Computed values

PBEsol run on rocksalt CaO with 1 Ca replaced by Zn in a supercell of 16 formula units, relaxed to zero stress (remark: not checked against measurements) finished: ΔE vs. 0.937 rocksalt CaO + 0.063 wurtzite ZnO = 42.7 meV per formula unit